DFT results

Formula & Symmetry & Case & Theory & Remark & Result \\
\hline
tetragonal MgTaNbO6 & P-421m & -1.2% biaxial strain in the (001) plane & PBE0@PBE & - & calculated direct gap Eg,dir 5.160 eV \\
monoclinic BaSrHfTiO6 & Cm & +2% uniaxial strain along [001] & GLLB-SC & - & calculated direct gap Eg,dir 4.709 eV \\
rhombohedral Ag8MnO6 & R-3 & - & PBE+U & - & volume per atom 13.9 Å³ per atom \\
triclinic Co2Zn3O5 & P-1 & - & PBE+U & - & lattice parameter along the a axis 4.327 Å; lattice parameter b 5.274 Å; c 5.283 Å \\
tetragonal KNi2PBr & I4mm & at 2 GPa & GGA-PBE & - & volume per atom 19.6 Å³ per atom \\
tetragonal Cu2NCl & P42 & - & SevenNet-l3i5 (machine-learned potential) & - & lowest optical-branch frequency at the BZ center (negative for an imaginary mode) -48.95 cm^-1 \\
trigonal SnSi4C5 & P3m1 & - & SevenNet-l3i5 (machine-learned potential) & without LO-TO splitting & maximum zone-center phonon frequency (no LO-TO splitting) 888 cm^-1 \\
rock-salt SnP & Fm-3m & -4.5% uniaxial strain along [001] & vdW-DF2 & - & lowest optical-branch frequency at the BZ center (negative for an imaginary mode) -105.4 cm^-1 \\
2H-AlP & - & -3.6% biaxial strain in the (11-20) plane & DFT-LDA & - & directional harmonic mean hole mass ⟨1/mh*⟩⁻¹ 0.807 m_e; strain energy 27.95 meV atom⁻¹; average in-plane normal stress (+ tensile, − compressive) -5.990 GPa \\
ZrTiSi2O8 & Pm & - & GGA-PBEsol & - & volume per atom 18.8 Å³ per atom \\
monoclinic Ag3VO4 & C2/c & +1.5% biaxial strain in the (001) plane & GGA-PBEsol & - & directional harmonic mean hole mass ⟨1/mh*⟩⁻¹ 1.111 m_e; strain energy 0.749 meV atom⁻¹; average in-plane normal stress (+ tensile, − compressive) 0.762 GPa \\
Zr2CTl MAX phase & - & on the lattice of Zr2CSn & GGA-PBE & - & density of states N(E) averaged over approximately EF ± 0.2 eV 0.311 states/eV per atom \\
InGa2P3 & R3 & at 4.5 GPa & revPBE & - & directional harmonic mean hole mass ⟨1/mh*⟩⁻¹ 0.233 m_e \\
orthorhombic Al4P3Sb & Amm2 & - & GGA-PBE & - & isotropic aggregate VS 3.742 km/s; Debye temperature ΘD from the average sound velocity 435.4 K \\
trigonal Cd2AsCl & P3m1 & - & PET-OMAD-S+D3(BJ) (machine-learned potential) & - & lowest optical-branch frequency at the BZ center (negative for an imaginary mode) 25.55 cm^-1 \\
BiSbSe3 & - & 2D slab & r²SCAN & doubtful & ionization potential (IP) 5.85 eV \\